Simulation summary

Compound  Symmetry  Functional  ΔEf [eV/atom]
tetragonal Al₂CuLiSe₄  I4̄  HSE  -1.02
BeCdSi2As4  I-4  GGA-PBEsol  -0.11